Calculated properties

InSTe (010) surface [P21/c, #14], terminated by half a plane of S over InTe, from the bulk band edges by r2SCAN+rVV10 => electron affinity (EA) 4.88 eV
Ba4Cl2N4W (101) surface [P21/m, #11], terminated by Cl (out of BaCl) over half a plane of Ba, Ba (out of BaCl) and BaN2Cl, from the bulk band edges by r2SCAN+rVV10 => electron affinity (EA) 0.91 eV
silver magnesium indium sulfide AgMg2InS4 [I-42m, #121], (110) surface plane, terminated by Mg2S2 over AgInS2, from the bulk band edges by DFT-r2SCAN => electron affinity (EA) 4.06 eV
MgZnO2 [P3m1], (10-10) surface, ending in MgO over ZnO, from the bulk band edges by DFT-HSE06 => electron affinity (EA) 2.54 eV
Mg3ZnO4 [Pmmm], (102) surface, ending in Mg3ZnO4 over Mg3ZnO4, from the bulk band edges by DFT-r2SCAN => electron affinity (EA) 1.17 eV
Cr4Cu3O24P6 (001) surface [P-1, #2], terminated by half a plane of O over Cr, from the bulk band edges by r2SCAN+U => electron affinity (EA) 5.47 eV
strontium tungsten oxide SrW2O6 [C2/m, #12], (111) surface plane, terminated by 2 O over W, from the bulk band edges by r2SCAN+U => electron affinity (EA) 3.24 eV
CuInSiTe4 (001) surface [I-4, #82], terminated by half a plane of Te over CuIn, from the bulk band edges by r2SCAN+rVV10 => electron affinity (EA) 3.49 eV
manganese niobium fluoride MnNbF6 [P-1, #2], (011) surface plane, terminated by half a plane of F over 2 F and MnNb, from the bulk band edges by DFT-HSE06 => electron affinity (EA) 3.94 eV
AsSe2 [C2/m], (31-2) surface, ending in Se over Se and Se, from the bulk band edges by r2SCAN+rVV10 => electron affinity (EA) 4.23 eV
manganese niobium oxide Mn2Nb2O7 [C2/m, #12], (021) surface plane, terminated by O over O, from the bulk band edges by DFT-HSE06 => electron affinity (EA) 4.14 eV
Al2Ge2O7 (110) surface [C2/c, #15], terminated by half a plane of Ge2O2 over O, from the bulk band edges by DFT-HSE06 => electron affinity (EA) 3.12 eV
lithium aluminum chloride LiAlCl4 [P21/c, #14], (010) surface plane, terminated by 2 Cl (out of AlCl3) over AlCl (out of AlCl3) and Cl, from the bulk band edges by DFT-r2SCAN => electron affinity (EA) 2.08 eV
BeGeP2 (110) surface [I-42d, #122], terminated by P over BeGe, from the bulk band edges by DFT-HSE06 => electron affinity (EA) 4.19 eV
cubic perovskite GeO3Sr (110) surface, terminated by half a plane of O over SrGeO, from the bulk band edges by DFT-r2SCAN => electron affinity (EA) 6.35 eV
AsCd2Ge2P3 (11-1) surface [C2, #5], terminated by CdP over Ge, from the bulk band edges by DFT-HSE06 => electron affinity (EA) 4.04 eV
barium iron nitride Ba3FeN3 [P63/m, #176], (10-10) surface plane, terminated by Ba over N, from the bulk band edges by DFT-HSE06 => electron affinity (EA) 1.58 eV
ordered Mg0.5Cd0.5Se (112) surface [P-4m2, #115], terminated by MgCdSe2 over MgCdSe2, from the bulk band edges by r2SCAN+rVV10 => electron affinity (EA) 4.23 eV
Bi4Nb2O11 [P-1], (101) surface, ending in 2 O (out of BiO2) over Bi (out of BiO2) and Bi, from the bulk band edges by DFT-r2SCAN => electron affinity (EA) 3.00 eV
AlCu2InS3Se (100) surface [P1, #1], terminated by S over In, from the bulk band edges by DFT-r2SCAN => electron affinity (EA) 4.41 eV
chalcopyrite In0.5Ga0.5P (001) surface, terminated by half a plane of InGa over 2 P, from the bulk band edges by DFT-r2SCAN => electron affinity (EA) 3.05 eV
C8HN4O2Rb [P21/c], (101) surface, ending in OH (out of C3OH) over CN (out of CN2), half a plane of Rb2C8O2N2, N (out of CN2), 3 C (out of C3OH) and N, from the bulk band edges by DFT-HSE06 => electron affinity (EA) 3.76 eV
K3Na(SO4)2 [P-3m1], (0001) surface, ending in half a plane of K over O, from the bulk band edges by DFT-HSE06 => electron affinity (EA) -0.17 eV
Gd3NbO7 [P-1], (010) surface, ending in half a plane of O over 2 O, O, Gd2Nb2, O, 2 O, 2 O and 2 O, from the bulk band edges by DFT-r2SCAN => electron affinity (EA) 3.36 eV